DFT results

Compound, Symmetry, System, Theory, Remark, Result
tetragonal AlInMg6, "P4/mmm, No. 123", -, HLE17, -, electronic density of states near the Fermi level (within about 0.4 eV) 0.410 states/eV per atom
trigonal CoCaTeO6, "P312, No. 149", "neutral interstitial lithium atom, 27-atom cell", HSE, -, electronic density of states near the Fermi level (within about 0.4 eV) 0.136 states/eV per atom; spin polarisation near the Fermi level -25.86 %; net spin magnetic moment per cell 2 μ_B; maximum local spin moment 1.855 μ_B
hexagonal AlPt3Y2, "P63/mmc, No. 194", "germanium-for-aluminum substitution, 16.7% Ge", GAM, -, electronic density of states near the Fermi level (within about 0.4 eV) 0.531 states/eV per atom
Nb3N2, R-3c, -, GGA-PBEsol, -, electronic density of states near the Fermi level (within about 0.4 eV) 0.448 states/eV per atom
trigonal In3NiMg3Ge2, "P31m, No. 157", "neutral indium vacancy defect, 27-atom cell", LDA, -, electronic density of states near the Fermi level (within about 0.4 eV) 0.356 states/eV per atom
tetragonal Zn5Ni3La2, "P-4m2, No. 115", -, r2SCAN+rVV10, -, electronic density of states near the Fermi level (within about 0.4 eV) 0.628 states/eV per atom
Ga2Al4N3As3, P3m1, "neutral N vacancy (next to 4 Al), 36-atom cell", SCAN, -, electronic density of states near the Fermi level (within about 0.4 eV) 0.148 states/eV per atom
trigonal IrZr6Sb2, "P31m, No. 157", -, GGA-PBEsol, -, electronic density of states near the Fermi level (within about 0.4 eV) 0.800 states/eV per atom
Cr3Si, Pm-3n, "Y substituting for Cr, 1 in 24", HSE, -, electronic density of states near the Fermi level (within about 0.4 eV) 0.465 states/eV per atom
hexagonal Nb3ZrN4, "P-6m2, No. 187", "fluorine-for-nitrogen substitution (next to 6 Nb), 1 in 16", r2SCAN+SOC, -, electronic density of states near the Fermi level (within about 0.4 eV) 0.311 states/eV per atom
orthorhombic IrNb, "Pmma, No. 51", "zirconium-for-niobium substitution (site 1 of 2), 1 in 12", r2SCAN+SOC, -, electronic density of states near the Fermi level (within about 0.4 eV) 0.857 states/eV per atom
orthorhombic Co2IrW, "Ama2, No. 40", -, GGA-PBEsol, -, electronic density of states near the Fermi level (within about 0.4 eV) 0.768 states/eV per atom; spin polarisation near the Fermi level -0.63 %; maximum local spin moment 0.541 μ_B
tetragonal MoTaN, "P4/nmm, No. 129", "niobium-for-tantalum substitution, 1 in 8", HSE, -, electronic density of states near the Fermi level (within about 0.4 eV) 0.216 states/eV per atom
monoclinic Ag8Ge, "C2/m, No. 12", -, optB88-vdW, doubtful, electronic density of states near the Fermi level (within about 0.4 eV) 0.262 states/eV per atom
PdNiAgIn2, P3m1, "Au substituting for Pd (next to 6 Ag, 2 In and 3 Ni), 1 in 6", r²SCAN, -, electronic density of states near the Fermi level (within about 0.4 eV) 0.456 states/eV per atom
cubic Ni3Sb, "Pm-3n, No. 223", "neutral antimony-on-nickel antisite defect, 32-atom cell", GGA-PBEsol, -, electronic density of states near the Fermi level (within about 0.4 eV) 0.832 states/eV per atom
tetragonal AlZnAg2Te4, "I-4, No. 82", "tin-for-aluminum substitution, 1 in 4", rMS-RPBEl, -, electronic density of states near the Fermi level (within about 0.4 eV) 0.459 states/eV per atom
tetragonal Nb4C5, "I4/m, No. 87", -, r²SCAN, -, electronic density of states near the Fermi level (within about 0.4 eV) 0.374 states/eV per atom
monoclinic V2Ti3C5, "C2/m, No. 12", -, optB88-vdW, -, electronic density of states near the Fermi level (within about 0.4 eV) 0.363 states/eV per atom
orthorhombic Co9WNbTa, "Amm2, No. 38", -, optB86b-vdW, -, electronic density of states near the Fermi level (within about 0.4 eV) 0.941 states/eV per atom
orthorhombic PtRh2Zr5, "Fmmm, No. 69", "silver-for-rhodium substitution, 1 in 8", HSE, -, electronic density of states near the Fermi level (within about 0.4 eV) 0.790 states/eV per atom
cubic ReO3, Pm-3m, "N substituting for O, 4.17% N", SOGGA, doubtful, electronic density of states near the Fermi level (within about 0.4 eV) 0.230 states/eV per atom
BaSrPd2Ga2, P-3m1, "neutral Ba interstitial, 24-atom cell", vdW-DF-C09, -, electronic density of states near the Fermi level (within about 0.4 eV) 0.631 states/eV per atom
orthorhombic CuGe3As4, "Pmn21, No. 31", "phosphorus-for-arsenic substitution (site 1 of 3), 1 in 16", r²SCAN, -, electronic density of states near the Fermi level (within about 0.4 eV) 0.227 states/eV per atom
trigonal Cu2Rh, "P-3m1, No. 164", "silver-for-rhodium substitution, 1 in 9", r²SCAN, -, electronic density of states near the Fermi level (within about 0.4 eV) 0.667 states/eV per atom
Cu2MnGaSe4, I-42m, "Ge substituting for Ga, 1 in 4", r²SCAN, -, electronic density of states near the Fermi level (within about 0.4 eV) 0.334 states/eV per atom; spin polarisation near the Fermi level 62.21 %; net spin magnetic moment per cell 17 μ_B; maximum local spin moment 4.179 μ_B
Ni2GaSi, P4/mmm, -, r²SCAN, -, electronic density of states near the Fermi level (within about 0.4 eV) 0.244 states/eV per atom
tetragonal Ru5IrTa2Si4, "I4/mmm, No. 139", -, OFR2, -, electronic density of states near the Fermi level (within about 0.4 eV) 0.503 states/eV per atom; mixing enthalpy with respect to P4/mmm TaRu3Si2 and P4/mmm TaIr3Si2 -5.016 meV/atom
trigonal niobium diboride, "P-3m1, No. 164", "germanium-for-niobium substitution, 1 in 18", r2SCAN+D3(BJ), -, electronic density of states near the Fermi level (within about 0.4 eV) 0.309 states/eV per atom
monoclinic Zr3ScY2N6, "C2/m, No. 12", "neutral nitrogen interstitial, 36-atom cell", r2SCAN+D3(BJ), -, electronic density of states near the Fermi level (within about 0.4 eV) 0.236 states/eV per atom
triclinic Sn2Ni3Sb2, "P1, No. 1", -, HSE, -, electronic density of states near the Fermi level (within about 0.4 eV) 0.322 states/eV per atom
TbAl2, Fd-3m, "Y substituting for Tb, 1 in 8", GGA-PBEsol, -, electronic density of states near the Fermi level (within about 0.4 eV) 2.200 states/eV per atom; spin polarisation near the Fermi level -76.29 %; net spin magnetic moment per cell 43.68 μ_B; maximum local spin moment 6.047 μ_B